Relaxed structures from a DFT study of N on Si's site at the perfect screw dislocation in SiC (F-43m)

They can include metastable forms and reference structures, such as a clean host or a free molecule. Learned potentials proposed many of the starting structures, and made any amorphous part.

The defect in the dipole's cell (C288NSi287, charge -1), relaxed in r2SCAN:
576
Lattice="16.3671 -15.1168 1.5399 15.8743 15.1168 -1.5401 0 0 12.3218" pbc="T T T"
Si 23.156 7.872 -0.759
C 10.638 7.192 -0.567
C 21.359 7.283 -0.608
C 19.579 4.768 -0.457
Si 10.642 5.308 -0.518
Si 12.42 7.834 -0.462
Si 19.551 10.427 -0.467
C 14.236 4.708 -0.384
Si 16.011 5.359 -0.384
C 16.001 7.245 -0.415
Si 17.78 7.894 -0.449
C 12.415 9.716 -0.43
C 17.77 9.782 -0.402
Si 14.188 10.368 -0.362
Si 14.265 2.822 -0.274
C 14.168 12.252 -0.245
Si 15.928 12.911 -0.217
C 10.928 -0.391 0.05
Si 17.88 0.343 -0.033
Si 31.331 0.305 0.019
C 15.869 14.797 -0.02
C 21.53 -0.373 0.085
Si 25.895 0.252 0.141
Si 4.419 0.368 0.07
C 19.756 -2.838 0.319
Si 10.881 -2.28 0.296
C 4.372 2.248 0.299
Si 27.661 2.777 0.336
Si 21.535 -2.245 0.405
C 25.867 2.14 0.441
C 9.131 -2.988 0.522
N 22.947 -0.049 0.499
Si 6.146 2.867 0.505
Si 9.097 -4.816 0.598
C 6.142 4.752 0.584
C 23.401 -5.363 0.665
Si 24.064 5.332 0.668
C 24.064 7.229 0.727
C 7.286 -5.359 0.834
Si 22.296 2.844 0.838
Si 7.937 5.339 0.817
C 7.942 7.226 0.774
Si 25.201 -4.766 0.89
C 25.199 -2.894 0.935
C 22.263 4.749 0.867
Si 9.735 7.834 0.933
Si 20.465 7.908 0.97
C 20.46 9.8 1.026
Si 5.422 -2.136 1.143
C 8.274 -0.461 1.123
C 9.806 2.143 1.076
C 11.553 4.683 1.066
Si 13.332 5.328 1.131
Si 18.686 5.386 1.092
C 13.322 7.213 1.094
C 18.679 7.274 1.072
Si 15.099 7.863 1.127
Si 11.513 10.348 1.101
C 3.65 -2.798 1.199
Si 26.968 -2.251 1.22
C 20.498 2.221 1.167
Si 11.578 2.796 1.178
C 16.908 4.739 1.165
C 15.089 9.748 1.168
Si 16.862 10.399 1.166
C 15.165 2.194 1.305
Si 16.93 2.852 1.273
C 16.835 12.285 1.285
C 26.953 -0.379 1.527
C 18.754 -0.31 1.543
Si 9.951 0.266 1.464
Si 15.231 0.308 1.515
Si 20.48 0.343 1.48
C 13.479 -0.351 1.56
C 5.318 -0.256 1.577
Si 1.743 0.338 1.553
Si 28.681 0.276 1.57
Si 13.523 -2.237 1.75
C 15.402 -12.924 1.752
Si 17.167 -12.27 1.773
C 17.083 -2.84 1.774
Si 18.85 -2.193 1.794
C 28.598 2.164 1.816
Si 3.47 2.874 1.842
C 17.15 -10.383 1.879
Si 13.566 -9.799 1.917
Si 18.925 -9.739 1.941
Si 15.342 -7.262 1.92
C 15.334 -5.374 1.884
Si 17.11 -4.727 1.884
C 11.758 -2.888 1.852
C 11.785 -10.442 1.981
C 13.564 -7.907 1.954
C 18.922 -7.853 1.968
C 20.703 -5.333 2.017
Si 11.765 -4.774 1.957
C 22.502 -2.832 2.039
Si 8.183 -2.249 2.009
Si 9.983 -7.289 2.115
Si 20.706 -7.217 2.065
C 9.986 -5.407 2.118
Si 22.5 -4.714 2.148
Si 6.998 0.443 2.107
C 7.053 2.307 2.098
Si 24.971 2.793 2.08
C 24.973 4.694 2.152
Si 23.084 0.434 2.325
Si 23.159 7.874 2.318
Si 6.378 -4.695 2.438
C 23.165 2.277 2.387
C 8.859 4.695 2.43
Si 21.374 5.376 2.447
C 26.101 -5.404 2.475
C 6.387 -2.793 2.536
Si 24.324 -2.247 2.458
Si 8.86 2.804 2.495
C 10.638 7.2 2.513
C 21.366 7.268 2.467
C 19.587 4.755 2.615
Si 10.646 5.315 2.562
Si 12.42 7.838 2.618
Si 17.777 7.89 2.631
Si 19.548 10.42 2.613
Si 19.603 2.87 2.711
C 14.232 4.703 2.697
Si 16.009 5.356 2.696
C 15.998 7.242 2.666
C 12.413 9.721 2.651
C 17.767 9.777 2.678
Si 14.186 10.371 2.719
C 27.871 -2.89 2.758
Si 2.725 -2.175 2.806
C 24.458 -0.491 2.79
C 12.483 2.16 2.783
C 17.834 2.222 2.828
Si 14.257 2.816 2.808
C 14.165 12.256 2.837
Si 29.63 -2.234 2.858
Si 15.926 12.913 2.865
C 21.448 -0.248 3.031
Si 12.54 0.279 3.049
Si 17.878 0.336 3.047
C 10.737 -0.376 3.136
C 2.628 -0.292 3.058
C 16.133 -0.323 3.084
C 29.593 -0.35 3.069
Si 26.024 0.244 3.147
Si 31.338 0.307 3.099
Si 4.362 0.359 3.142
C 15.871 14.799 3.067
C 18.071 -12.892 3.291
Si 14.492 -12.301 3.326
C 14.422 -2.867 3.306
Si 16.186 -2.21 3.277
C 14.475 -10.411 3.432
Si 16.25 -9.763 3.428
C 18.018 -5.34 3.45
Si 14.439 -4.753 3.415
C 19.784 -2.801 3.393
Si 10.838 -2.252 3.377
Si 21.575 -2.141 3.447
C 4.37 2.249 3.38
Si 27.682 2.787 3.417
C 19.826 -10.359 3.489
C 16.244 -7.874 3.461
Si 12.667 -7.287 3.511
Si 18.024 -7.229 3.491
C 12.666 -5.401 3.483
Si 19.803 -4.694 3.512
C 25.906 2.142 3.516
Si 10.885 -9.812 3.564
Si 21.607 -9.728 3.629
C 10.888 -7.925 3.612
C 21.608 -7.847 3.639
C 9.048 -2.819 3.598
Si 6.135 2.922 3.595
Si 9.066 -4.744 3.675
C 6.138 4.781 3.671
Si 23.402 -7.244 3.799
C 23.405 -5.362 3.751
Si 24.067 5.337 3.752
C 24.064 7.23 3.805
C 7.281 -5.347 3.915
Si 7.941 5.345 3.898
C 7.944 7.229 3.855
Si 25.207 -4.776 3.989
Si 22.266 2.875 3.984
C 22.269 4.753 3.957
Si 9.737 7.832 4.02
Si 20.463 7.898 4.045
C 25.217 -2.927 4.053
C 11.546 4.674 4.148
C 18.679 7.266 4.149
C 20.455 9.787 4.105
Si 5.421 -2.158 4.221
C 9.787 2.116 4.179
C 16.911 4.735 4.242
Si 13.328 5.324 4.212
Si 18.688 5.379 4.168
C 13.319 7.211 4.174
Si 15.098 7.862 4.207
C 15.087 9.749 4.249
Si 11.513 10.345 4.186
Si 16.862 10.401 4.246
C 3.647 -2.809 4.278
Si 26.971 -2.259 4.312
C 20.492 2.257 4.263
Si 11.568 2.781 4.266
C 15.169 2.193 4.381
Si 16.935 2.848 4.35
C 16.835 12.288 4.366
Si 20.533 0.384 4.512
C 13.481 -0.354 4.61
C 26.973 -0.381 4.61
C 5.257 -0.291 4.635
C 18.787 -0.288 4.62
Si 1.746 0.34 4.644
Si 15.232 0.306 4.58
Si 6.978 0.416 4.624
Si 9.906 0.242 4.723
Si 28.693 0.275 4.655
C 15.406 -12.921 4.83
Si 13.519 -2.24 4.819
Si 17.17 -12.268 4.852
C 11.754 -2.894 4.91
C 17.094 -2.83 4.853
Si 18.866 -2.174 4.868
C 28.609 2.165 4.897
Si 3.47 2.875 4.925
C 17.153 -10.38 4.958
Si 13.572 -9.793 4.998
Si 18.928 -9.736 5.021
C 13.567 -7.902 5.036
C 18.925 -7.849 5.047
Si 15.346 -7.257 5.001
C 15.339 -5.368 4.966
Si 11.764 -4.778 5.025
Si 17.116 -4.719 4.965
C 11.794 -10.434 5.064
Si 20.709 -7.213 5.144
C 20.706 -5.325 5.096
C 22.498 -2.802 5.113
Si 9.983 -7.29 5.178
C 9.983 -5.407 5.167
Si 22.497 -4.698 5.219
C 7.042 2.238 5.156
Si 24.989 2.789 5.154
C 24.973 4.692 5.232
Si 8.176 -2.301 5.266
Si 23.156 7.869 5.4
Si 6.368 -4.711 5.525
Si 24.305 -2.26 5.538
C 23.16 2.274 5.502
C 8.849 4.688 5.508
Si 21.367 5.387 5.535
C 21.363 7.27 5.547
C 26.105 -5.413 5.568
C 6.368 -2.822 5.637
C 8.267 -0.471 5.608
Si 8.839 2.796 5.573
Si 10.642 5.308 5.643
C 10.638 7.191 5.595
C 19.583 4.762 5.7
C 16.001 7.244 5.744
Si 12.419 7.834 5.7
Si 17.779 7.892 5.708
C 12.412 9.718 5.735
Si 19.55 10.427 5.689
C 27.872 -2.894 5.848
Si 23.052 0.477 5.822
Si 19.595 2.881 5.806
C 14.237 4.707 5.776
Si 16.012 5.357 5.775
C 17.77 9.78 5.756
Si 14.184 10.369 5.801
Si 2.727 -2.168 5.887
Si 29.628 -2.235 5.944
C 24.425 -0.498 5.909
C 12.504 2.163 5.863
C 17.832 2.226 5.913
Si 14.268 2.821 5.887
C 14.16 12.254 5.922
Si 15.922 12.912 5.947
C 2.653 -0.285 6.147
C 21.41 -0.259 6.139
Si 12.627 0.279 6.128
Si 17.89 0.342 6.127
C 10.931 -0.392 6.213
C 29.591 -0.35 6.159
C 16.13 -0.319 6.165
Si 26.037 0.249 6.199
Si 31.333 0.307 6.185
Si 4.416 0.368 6.232
C 15.859 14.797 6.15
C 18.072 -12.89 6.373
Si 14.499 -12.299 6.407
C 14.418 -2.859 6.385
Si 16.187 -2.205 6.356
C 14.479 -10.409 6.512
Si 16.253 -9.761 6.508
C 16.247 -7.873 6.541
C 18.02 -5.338 6.53
Si 14.438 -4.747 6.495
C 19.782 -2.799 6.473
Si 10.882 -2.28 6.458
Si 21.567 -2.15 6.538
C 4.37 2.248 6.46
Si 27.688 2.789 6.495
C 19.826 -10.357 6.57
Si 10.887 -9.804 6.645
Si 12.666 -7.281 6.592
Si 18.026 -7.227 6.57
C 12.66 -5.392 6.563
Si 19.802 -4.692 6.591
C 25.91 2.14 6.592
Si 21.605 -9.721 6.719
C 10.881 -7.91 6.692
C 21.607 -7.841 6.722
C 9.131 -2.989 6.683
Si 6.144 2.866 6.665
C 6.141 4.751 6.744
C 23.402 -5.353 6.829
Si 9.097 -4.818 6.758
Si 24.068 5.342 6.839
Si 23.401 -7.239 6.878
C 7.942 7.222 6.933
C 24.065 7.234 6.888
C 7.286 -5.362 6.994
C 22.264 4.775 7.043
Si 7.937 5.337 6.976
Si 25.204 -4.772 7.073
C 25.207 -2.915 7.142
Si 22.249 2.908 7.106
Si 9.736 7.825 7.099
Si 20.462 7.916 7.122
C 9.807 2.143 7.237
C 11.553 4.681 7.226
C 18.679 7.275 7.229
C 20.46 9.805 7.181
Si 5.421 -2.136 7.302
C 8.274 -0.461 7.283
Si 11.578 2.795 7.338
C 16.91 4.738 7.324
Si 13.332 5.327 7.291
Si 18.685 5.388 7.251
C 13.323 7.212 7.254
Si 15.1 7.861 7.287
C 15.09 9.747 7.328
Si 11.51 10.344 7.269
Si 16.863 10.398 7.325
C 3.649 -2.797 7.357
Si 26.963 -2.26 7.397
C 20.489 2.263 7.355
Si 16.936 2.851 7.436
C 16.835 12.284 7.445
C 15.17 2.195 7.466
Si 9.952 0.266 7.625
Si 20.533 0.39 7.642
C 26.945 -0.381 7.695
C 5.317 -0.256 7.738
C 13.489 -0.349 7.725
C 18.794 -0.286 7.714
Si 1.736 0.338 7.718
Si 15.247 0.31 7.682
Si 28.677 0.275 7.741
C 15.407 -12.921 7.912
Si 17.17 -12.267 7.934
C 17.094 -2.829 7.932
Si 13.528 -2.235 7.912
C 17.152 -10.38 8.04
C 15.34 -5.368 8.044
Si 17.116 -4.718 8.043
C 11.761 -2.886 8.014
Si 18.865 -2.173 7.951
C 28.606 2.166 7.979
Si 3.468 2.872 8.003
C 11.795 -10.433 8.141
Si 13.574 -9.792 8.077
Si 18.927 -9.735 8.101
C 13.568 -7.902 8.114
C 18.924 -7.848 8.128
Si 15.346 -7.256 8.08
Si 11.767 -4.772 8.118
Si 20.707 -7.211 8.225
C 20.703 -5.323 8.177
C 22.488 -2.799 8.198
Si 8.183 -2.248 8.169
Si 24.986 2.796 8.241
Si 9.985 -7.286 8.277
C 9.988 -5.405 8.279
Si 22.493 -4.698 8.301
Si 6.997 0.443 8.267
C 7.052 2.306 8.258
C 24.976 4.696 8.312
Si 23.159 7.885 8.48
C 26.103 -5.418 8.647
Si 6.379 -4.693 8.597
Si 24.286 -2.243 8.622
C 23.163 2.3 8.584
C 8.858 4.693 8.59
Si 21.356 5.423 8.615
C 21.359 7.3 8.622
C 6.388 -2.791 8.696
Si 8.859 2.803 8.655
Si 10.647 5.31 8.723
C 10.641 7.193 8.675
C 19.58 4.774 8.78
C 15.999 7.242 8.826
Si 12.422 7.834 8.779
Si 17.778 7.892 8.791
C 12.416 9.716 8.812
C 17.769 9.778 8.837
Si 19.549 10.422 8.772
C 27.858 -2.892 8.936
C 12.484 2.16 8.943
Si 19.596 2.891 8.898
C 14.232 4.703 8.857
Si 16.009 5.356 8.857
Si 14.188 10.368 8.88
Si 2.725 -2.175 8.966
Si 29.618 -2.237 9.029
C 17.836 2.231 8.997
Si 14.258 2.816 8.969
C 14.167 12.252 8.998
Si 15.927 12.911 9.025
C 24.4 -0.492 9.103
C 2.627 -0.292 9.22
C 21.424 -0.253 9.248
Si 12.543 0.28 9.21
Si 17.923 0.348 9.229
Si 23.063 0.566 9.201
C 15.869 14.796 9.228
C 10.739 -0.374 9.296
C 29.56 -0.353 9.254
C 16.163 -0.317 9.256
Si 26.021 0.254 9.306
Si 31.318 0.304 9.273
Si 4.362 0.359 9.302
Si 16.197 -2.205 9.44
C 18.068 -12.892 9.454
Si 14.496 -12.3 9.488
C 14.43 -2.862 9.467
Si 10.84 -2.25 9.538
C 4.369 2.248 9.541
C 14.477 -10.41 9.593
C 19.824 -10.361 9.649
Si 16.251 -9.763 9.589
C 16.245 -7.874 9.621
C 12.67 -5.397 9.643
C 18.016 -5.339 9.611
Si 14.444 -4.749 9.576
C 19.775 -2.801 9.555
Si 21.554 -2.152 9.624
Si 27.68 2.789 9.578
Si 10.891 -9.808 9.726
Si 12.67 -7.284 9.672
Si 18.023 -7.229 9.651
Si 19.797 -4.696 9.672
C 25.912 2.142 9.671
Si 21.605 -9.73 9.789
C 10.89 -7.922 9.773
C 21.605 -7.851 9.798
Si 9.068 -4.74 9.836
C 9.05 -2.815 9.759
Si 6.134 2.921 9.756
C 6.137 4.779 9.831
C 23.398 -5.37 9.904
Si 24.064 5.353 9.921
Si 23.399 -7.251 9.955
C 7.943 7.226 10.014
C 24.067 7.243 9.964
C 7.282 -5.339 10.075
Si 25.197 -4.789 10.149
C 22.248 4.828 10.104
Si 7.94 5.343 10.058
C 25.189 -2.931 10.21
Si 22.257 2.967 10.187
Si 9.738 7.827 10.178
Si 20.461 7.91 10.21
C 9.787 2.116 10.339
C 11.547 4.672 10.309
Si 18.684 5.388 10.335
C 13.321 7.209 10.335
C 18.678 7.273 10.313
C 20.454 9.795 10.267
Si 11.516 10.342 10.344
C 3.649 -2.808 10.437
Si 5.423 -2.157 10.381
C 20.495 2.281 10.433
Si 11.568 2.781 10.427
C 16.908 4.739 10.405
Si 13.329 5.323 10.373
Si 15.1 7.861 10.368
C 15.091 9.747 10.409
Si 16.865 10.4 10.406
Si 26.943 -2.265 10.489
C 15.166 2.195 10.542
Si 16.931 2.853 10.515
C 16.839 12.287 10.524
Si 15.235 0.308 10.74
C 13.483 -0.352 10.769
C 26.868 -0.39 10.827
C 5.258 -0.29 10.795
C 18.847 -0.278 10.834
Si 1.745 0.338 10.805
Si 28.636 0.266 10.849
Si 6.979 0.417 10.784
Si 20.63 0.404 10.774
Si 9.905 0.242 10.882
C 15.399 -12.925 10.996
Si 17.165 -12.272 11.016
C 17.098 -2.827 11.017
Si 13.522 -2.238 10.978
Si 18.872 -2.174 11.041
C 17.149 -10.385 11.12
C 15.339 -5.367 11.127
Si 17.116 -4.719 11.127
C 11.757 -2.891 11.07
C 28.589 2.157 11.065
Si 3.469 2.872 11.086
C 11.795 -10.433 11.224
Si 13.571 -9.793 11.159
Si 18.924 -9.742 11.182
C 13.568 -7.902 11.197
C 18.918 -7.858 11.208
Si 15.345 -7.257 11.162
Si 11.766 -4.775 11.186
Si 9.986 -7.283 11.34
Si 20.702 -7.227 11.304
C 9.986 -5.402 11.327
C 20.691 -5.345 11.256
C 22.45 -2.858 11.267
C 7.042 2.239 11.317
Si 24.932 2.784 11.309
Si 22.481 -4.737 11.377
Si 8.177 -2.299 11.427
C 24.984 4.705 11.389
Si 24.215 -2.291 11.637
C 23.17 2.328 11.562
C 26.106 -5.418 11.721
Si 6.369 -4.707 11.687
Si 8.839 2.797 11.734
C 8.849 4.689 11.67
Si 21.364 5.402 11.701
C 6.369 -2.819 11.799
C 8.267 -0.47 11.769
C 27.874 -2.897 12.004
Si 2.73 -2.169 12.047
C 12.501 2.163 12.024
Si 19.593 2.882 11.966
Si 29.63 -2.238 12.101
C 17.824 2.229 12.075
C 24.086 -0.519 12.266
C 29.587 -0.354 12.317
C 2.658 -0.286 12.305
C 16.122 -0.319 12.324
Si 12.624 0.279 12.286
C 18.07 -12.893 12.535
C 14.416 -2.86 12.546
Si 16.183 -2.206 12.517
Si 14.486 -12.307 12.571
C 14.472 -10.417 12.674
C 19.825 -10.361 12.731
Si 16.247 -9.768 12.669
C 16.241 -7.881 12.702
Si 18.019 -7.238 12.732
C 12.661 -5.391 12.724
C 18.009 -5.353 12.693
Si 14.437 -4.748 12.656
Si 10.884 -9.801 12.806
Si 12.666 -7.279 12.753
Si 19.788 -4.721 12.756
Si 21.604 -9.725 12.88
C 10.885 -7.905 12.853
C 21.605 -7.847 12.883
Si 23.402 -7.246 13.039
